Computed values

DFT (r2SCAN) run on H2SiO2 (Im-3) finished: total magnetic moment per atom = 0.00 μB/atom
r2SCAN+rVV10 run on orthorhombic As2Cu3MnRb (Pnma) finished: ρ = 5.97 g/cm³, formation energy ΔE_cp relative to the most competing phases = 61 meV/atom, E_coh per atom = 3.51 eV/atom, electronic DOS g(E_F) = 0.38 per eV per atom